First-principles data

When an isolated slab with 8 metal-atom layers built from bulk ferroelectric Pca21 Hf₀.₅Zr₀.₅O₂ in the (011) orientation ([001] polar axis, layer-by-layer Hf/Zr ordering, biaxial strain ε = +1.5%, adsorbate-free) is calculated with r2SCAN+rVV10 (remark: not checked against measurements; it may have no barrier to the lower form; only metastable), the mean cation Bader charge in cation layer 7 (counted from the polarization's positive face) is 2.66 e and the mean cation Bader charge in cation layer 8 (counted from the polarization's positive face) is 2.61 e.